Simulation summary

When the reaction Hf(OCH3)2* + 2 F* → Hf vacancy + HfF2(OCH3)2(g) at a top Hf atom (originally bonded to already come out onto the surface, 6.3 Å from its site, and has 6 F) on HfO₂(1̄11) (monoclinic, fluorinated surface, 18.3 F/nm²) (after surface restructuring, in a cell of 1.31 nm²) is calculated with rev-vdW-DF2//r2SCAN+rVV10 (remark: not checked against measurements; includes a rearrangement of the surface; the surface has many rebuilt forms, and lower ones may exist; the surface is metastable, as it has a lower form), the desorption energy of the etch product is 2.55 eV. When the reaction of the HF₂⁻ anion with Si(GeH₃)F₂–GeH₃ (model compound for SiGe) that cleaves the Si–Ge linkage in water (with 3 extra explicit water molecules and 1 M etchant, via an associative route) is calculated with LC-ωPBE-D3(BJ)/SMD//B3LYP-D4 (remark: this method missed its lab check; the change with temperature is unreliable; B3LYP-D4 and ωB97M-V disagree, so the saddle may be misplaced; ωB97M-V's barriers for Ge and SiGe are far above those from measured etch rates), the log10 of the Eyring rate per bond in s⁻¹ (80 °C, 1 mol/L of etchant) is 1.7. We ran rev-vdW-DF2 on *SiH₂OCH(CH₂N(CH₃)₂)(CH₃) → *SiHOCH(CH₂N(CH₃)₂)(CH₃) + *H over Cu(111) (remark: this method missed its lab check) and found that its activation barrier from the adsorbed reactant is 0.17 eV. When Mn5 cluster adsorbed on the clean (1̄11) surface of monoclinic HfO₂ (most favorable adsorption geometry found, cluster unreacted with the surface) is calculated with r2SCAN+rVV10 (remark: this method missed its lab check; rests on an intact structure that is metastable against reacting with the surface; its magnetic state differs between methods), the binding energy per atom against isolated adatoms (positive if bound) is 0.63 eV and the energy to detach one atom as an isolated adatom is 0.89 eV. When one added water molecule (whole or as two hydroxyls) in amorphous In-Ga-Zn oxide (In:Ga:Zn = 2:1:1) (at a site beside a void where it rests at charge 0 as two hydroxyls, with O bonded to Zn at 1.97 Å, Zn at 2.04 Å, Ga at 2.08 Å, and O bonded to Zn at 2.01 Å, In at 2.23 Å, In at 2.35 Å, Fermi level at the conduction band minimum, against water vapour) is calculated with DFT (r2SCAN) (remark: a learned potential made the glass; not checked against measurements, and a related check on crystals missed; without dispersion; one site in one model; includes a lasting rearrangement of the glass), the formation energy (charge 0) is -1.06 eV. When the reaction Ru(acac)2(CO)2 → Ru(acac)(CO)2* + acac* (Ru(acac)2(CO)2 = bis(acetylacetonato)dicarbonylruthenium) on non-crystalline Ta₂O₅ with 4.7 surface OH groups per square nanometer (lateral cell area 1.27 nm², under 10 Pa of gas) is calculated with transition-state theory on ωB97M-V//r2SCAN+rVV10 (remark: r2SCAN+rVV10 missed its lab check on sticking probabilities; crowded by its periodic images; from a constrained structure, not a true saddle; one patch of a glass that a learned potential made; the product can fall back, so it assumes a further step that takes 1 s; the slab has a lower form; with estimated vibrations), the log10 of the net rate per site in s⁻¹, ignoring competing reactions (150 °C) is -15.1, the log10 of the net rate per site in s⁻¹, ignoring competing reactions (250 °C) is -12.9, the log10 of the net rate per site in s⁻¹, ignoring competing reactions (350 °C) is -13.5 and the log10 of the net rate per site in s⁻¹, ignoring competing reactions (450 °C) is -14.0. We ran r2SCAN+rVV10 on a vacuum-separated ZrO₂ (010) slab containing 6 cation layers and constructed from the monoclinic structure (space group P21/c) (H₂O coverage of 4 per 27 Å² on each side) (remark: not checked against measurements) and found that its effective coordination number in cation layer 1 (counted from the surface, mean of both faces) is 6.8, its effective coordination number in cation layer 2 (counted from the surface, mean of both faces) is 6.7 and its effective coordination number in cation layer 3 (counted from the surface, mean of both faces) is 6.7. Experiment gives Ge (Fd-3m) a defect level above the valence band of 0.15 eV (for Au, acceptor, second Au level) and a defect level below the conduction band of 40 meV (for Au, acceptor, Au2- level). We ran DD-r2SCAN on Au on Ge's site in diamond-cubic Ge (Fd-3m) (net spin 0 μB at charge -1 and 1 μB at charge -2) (remark: the spin is unsure) and found that its transition level above valence band (-1/-2) is 0.60 eV and its transition level below conduction band (-1/-2) is 0.11 eV. When the band of the scissor of CH2 bonded to C and N (mixed with the antisymmetric deformation of CH3 bonded to N; antisymmetric deformation of CH3 bonded to C; 2 modes per cell) at the reacting site after the step N-H* + Hf(NEtMe)4 → N-Hf(NEtMe)3* + HNEtMe on α-cristobalite SiO₂(101) at a coverage of 4.9 NH₂ nm⁻² (supercell cross-section 1.6 nm²) is calculated with r2SCAN+rVV10 (remark: such values missed their lab check in r2SCAN+rVV10; one of several forms of this termination; the product may have lower forms), the harmonic wavenumber of the band's lowest mode is 1482 cm-1 and the harmonic wavenumber of the band's highest mode is 1512 cm-1. We ran DFT-LDA on a single layer of SnS-type SnS (with +1% biaxial strain applied, after relaxing an initially polar structure) (remark: not checked against measurements) and found that its 2D stress along the armchair axis (positive if tensile) is 0.44 N/m and its 2D stress along the zigzag axis (positive if tensile) is 0.59 N/m. We ran ωB97M-V/SMD//B3LYP-D4 on the first intermediate in the aqueous cleavage of the Si-N bond of Si(NH2)2(OH)-NHSiH3 (a cluster model of silicon nitride) by HF with acetic acid (3 further explicit waters, etchant at 1 mol/L, its parts already together, associative path; at this point: adduct) and found that its Si-N Wiberg bond order (bond to the leaving group) is 0.78, its intrinsic atomic orbital charge on the central Si is 1.82 e, its intrinsic atomic orbital charge on the leaving N is -1.18 e and its Si-F Wiberg bond order (new bond) is 0.48. When a Ga atom (bonded to 5 O at 1.89 to 2.00 Å) in amorphous indium gallium zinc oxide with an atomic ratio of In:Ga:Zn = 1:4:1 (defect-free, melt-quenched sample 2) is calculated with HSE06 on r2SCAN geometries (remark: such values missed their lab check; a learned potential made the glass), the quadrupole coupling C_Q of ⁷¹Ga is 12.0 MHz. We ran r2SCAN+rVV10 + harmonic transition-state theory on rescaled rev-vdW-DF2 geometries and vibrations on N diffusion into the Al-terminated θ-CuAl₂(001) surface (N coverage 5.5 nm⁻² (4 per cell), least strongly bound atom, lowest-energy subsurface site at depth ≤ 2.15 Å → lowest-energy site at depth 2.15–4.3 Å, others stay on the surface) (remark: not checked against measurements; a whole plane shifted sideways, so it may depend on the slab's size) and found that its log10 of the rate constant in s⁻¹ (200 °C) is 2.9, its log10 of the rate constant in s⁻¹ (300 °C) is 4.7 and its log10 of the rate constant in s⁻¹ (400 °C) is 6.0. We ran DFT (PBEsol) on Ga-substituted wurtzite Al₀.₇₅Sc₀.₂₅N (16.7% cation-site substitution) ((0001) film, ε_xx = ε_yy = -3%, single SQS cell (Al₂₈Sc₁₂Ga₈N₄₈)) (remark: not checked against measurements) and found that its static permittivity perpendicular to c (at fixed strain) is 9.60 and its static permittivity along c (at fixed strain) is 11.32. We ran DFT (r2SCAN) on an O vacancy with added N near the interface of amorphous Al2O3 on amorphous In3GaZn2O8 (6.7 Å into the amorphous In3GaZn2O8 from interface 2) (remark: one site in one model; the defect moves or rebonds away from this site; a lower structure may be missing; includes a wider rearrangement of the stack; an unsure charge correction; not checked against measurements) and found that its binding energy (positive if bound) relative to a free N atom (Fermi level at the VBM of amorphous In3GaZn2O8) is 2.67 eV and its binding energy (positive if bound) relative to a free N atom (Fermi level at mid-gap of amorphous In3GaZn2O8) is 1.49 eV. When Ru(CO)₃* dissociation into Ru(CO)₂* and CO* on Ru(101̄5) is calculated with RPBE//rev-vdW-DF2, the activation barrier from the adsorbed reactant is 0.01 eV. When a surface O atom (bonded to 3 Ti, and to Mo of the adsorbate; level with the adsorbate-free surface's top heavy atom) beside the adsorbed product of the step O-H* + MoO2Cl2 → O-MoO2Cl* + HCl on TiN(111), with a full layer of O in the places of the next N, and H on one O in three (coverage 1.08 per nm²) is calculated with r2SCAN ΔSCF on r2SCAN+rVV10 geometries (remark: its lab check passed, but had no case like this; an idealized termination; the product may have lower forms), the core-level O 1s binding energy (from the Fermi level, calibrated to one measured line) is 531.74 eV. When the reaction IrCp(CO)2(g) + 5 (CH3)2NNH2(g) → Ir(s) + 5 CH3NCH2(g) + 5 HCN(g) + 2 CO(g) + 15/2 H2(g) is calculated with optB88-vdW//rev-vdW-DF2 (remark: this method missed its lab check, putting depositions too far uphill), the electronic reaction energy is 8.98 eV, the reaction free energy with each gas at 1 bar (200 °C) is -2.78 eV, the reaction free energy with each gas at 1 bar (300 °C) is -4.74 eV and the reaction free energy with each gas at 1 bar (400 °C) is -6.72 eV. We ran r2SCAN+rVV10 on a single Mo adatom on Mo(110) with 25% of the surface-layer atoms replaced by Ru (remark: this method missed its lab check on metal adatoms; the added element's arrangement is assumed) and found that its adsorption energy from the free atom (negative if bound) is -4.988 eV. We ran PBE0-D3(BJ)//ωB97X-D3(BJ) on the gas-phase dissociative electron attachment e⁻ + OsCp2 → OsCp⁻ + Cp (remark: not checked against measurements; a ground state's spin is unsure) and found that its thermochemical threshold energy at 0 K is 5.92 eV. When interstitial Si (Siᵢ) in 4H-silicon carbide (P6₃mc) (4H polytype, charge 0, Cs symmetry, local vibrational mode: the 4th highest of 4 found about its light atoms, mostly of atoms other than the defect's Si, in a phonon gap) is calculated with DFT (r2SCAN) (remark: further local modes may be missing), the share of the mode's kinetic energy (on a C 1.77 Å from the defect's Si) is 0.24, the share of the mode's kinetic energy (on a C 2.03 Å from the defect's Si, the higher in share of 2 such) is 0.20, the share of the mode's kinetic energy (on a C 2.03 Å from the defect's Si, the lower in share of 2 such) is 0.10, the share of the mode's kinetic energy (on a Si 2.14 Å from the defect's Si) is 0.05, the share of the mode's kinetic energy (on a nearby C) is 0.03 and the share of the mode's kinetic energy (on a Si 2.55 Å from the defect's Si, the higher in share of 2 such) is 0.02. We ran HSE06 (partly with r2SCAN force constants) + T-matrix and Boltzmann transport on P on Zn's site in ZnInGaO4 (R3m) (ordered model, charge +3, no free-carrier scattering, 1e20 defects/cm³, 300 K, relaxation-time approximation) (remark: the same calculation in r2SCAN missed its lab check on dopants that give free carriers; the defect's scattering is probably a little low; the real, disordered material conducts heat much less well) and found that its phonon frequency (below which 50% of the heat is carried) is 1.3 THz and its phonon mean free path (below which 50% of the heat is carried) is 290 nm. We ran PBEsol on rescaled r2SCAN geometries on a free-standing 2.27 nm thick (110) film of WSi2 (I4/mmm) (10 atomic layers, 300 K, current along [1-1-1]) (remark: not checked against measurements) and found that its ballistic conductance per width is 9.25 G₀/nm, its ballistic conductance per cross-sectional area is 0.316 ×10¹⁵ S/m², its ratio to the bulk's ballistic conductance per area is 1.88 and its ratio to the bulk's conductivity (at the same constant relaxation time) is 0.983. When an isolated pair of neutral Be and Lu atoms (lowest electronic state found, spin-unrestricted) is calculated with scalar-relativistic r2SCAN, the expectation value of S² (0.15 Å apart) is 8.76, the expectation value of S² (0.2 Å apart) is 8.76, the expectation value of S² (0.25 Å apart) is 8.76, the expectation value of S² (0.3 Å apart) is 8.75, the expectation value of S² (0.35 Å apart) is 3.77 and the expectation value of S² (0.4 Å apart) is 0.89. When N₂O on amorphous Al₂O₃ bearing 7.2 nm⁻² F (molecular adsorption, coverage 0.90 nm⁻²) is calculated with r2SCAN+rVV10 (remark: one small patch, and a learned potential made the glass; the surface is metastable, as it has a lower form), the deformation energy of the surface is 0.15 eV, the deformation energy of the adsorbate is 0.03 eV, the interaction energy of the deformed adsorbate and surface is -0.78 eV, the nonlocal dispersion term of the adsorption energy is -0.13 eV, the zero-point energy change on adsorption is 0.03 eV and the highest harmonic wavenumber of the adsorbate is 2369 cm-1. When the Al vacancy on Al-terminated D023 Al3Zr(001) (ideal cut, lowest-energy termination) is calculated with DFT (r2SCAN) (remark: this method missed its lab check on pure metals' adatoms; this ideal face wouldn't be stable in equilibrium), the migration barrier is 0.40 eV and the activation energy of diffusion, formation plus migration (stoichiometric crystal at 300 °C) is 0.72 eV. We ran RPBE//r2SCAN+rVV10 on the etch step (*Ge)(*GeH)(*Si)Si(OH) + H2O(g) + H2O(g) → (*Ge)(*GeH)Si(OH)2 + *SiH + H2O(g) (H2O breaking the Si-Si back bond, with a second H2O as the proton's relay) on Si0.5Ge0.5(100), with OH on each dimer's Si and H on its Ge, on alternate sides of the row (at the Si that starts bonded to O at 1.66, Si at 2.36, Ge at 2.40 and Ge at 2.47 Å, whose 2.36 Å bond breaks, 1.22 nm² cell) (remark: r2SCAN+rVV10 missed its lab check on barriers; one random arrangement of the alloy) and found that its activation barrier (from the adsorbed state) is 2.01 eV, its transition-state energy (relative to the separated reactants) is 1.41 eV and its reverse barrier (from the adsorbed products) is 1.39 eV. When the gas-phase ion-pair formation e⁻ + isoprene → CH2CHC(CH2)2⁺ (rearranged) + H⁻ + e⁻ (parent molecule: 2-methyl-1,3-butadiene) is calculated with B2GP-PLYP-D3(BJ)//ωB97X-D3(BJ) (remark: not checked against measurements), the thermochemical threshold energy at 0 K is 11.18 eV. When an In atom (bonded to 6 O at 2.09 to 2.43 Å) in amorphous indium gallium zinc oxide with an atomic ratio of In:Ga:Zn = 10:1:1 (defect-free, melt-quenched sample 2) is calculated with HSE06 on r2SCAN geometries (remark: such values missed their lab check, which had only other elements; a learned potential made the glass), the quadrupole coupling C_Q of ¹¹⁵In is 200 MHz. We ran DFT (r2SCAN) on an O atom (bonded to 1 In, 1 Ga and 2 Zn; 2.90 Å from the defect) (the lower in shift of 2 such) at an O vacancy (charge 0; the missing O was bonded to 1 In, 1 Ga and 1 Zn; nearest metals Ga at 1.5 Å, Zn at 1.6 Å, In at 2.2 Å, Zn at 3.3 Å and Zn at 3.4 Å) in amorphous indium gallium zinc oxide with an atomic ratio of In:Ga:Zn = 2:1:2 (remark: not checked against measurements; a learned potential made the glass; with the core hole its sign may differ) and found that its initial-state O 1s binding-energy shift (relative to its element's mean in the defect-free film) is 0.13 eV and its initial-state O 1s binding-energy shift (relative to the same atom without the defect) is -0.10 eV. When the RP-type layered perovskite Sr₄Hf₃O₁₀ (unstressed) is calculated with HSE06 on r2SCAN+rVV10 geometries (remark: not checked against measurements; the Ruddlesden-Popper cell can't hold tilts that may lower it), the energy relative to 3 perovskite SrHfO3 + 1 rock-salt SrO is 47.0 meV per formula unit. We ran ωB97M-V//ωB97X-D3(BJ) on the gas-phase dissociation ZrHF2⁺ → ZrHF + F⁺ (remark: not checked against measurements) and found that its dissociation energy at 0 K is 16.68 eV.